Computed values

tetragonal LiCoAs (space group P4/nmm); r2SCAN meta-GGA; Co 3d orbital occupancy per atom: 8.0; Co 3d-band center vs. E_F (occupied states): -2.19 eV; As 4s orbital occupancy per atom: 1.7; As 4s-band center vs. E_F (occupied states): -11.94 eV; As 4p orbital occupancy per atom: 4.0; As 4p-band center vs. E_F (occupied states): -4.08 eV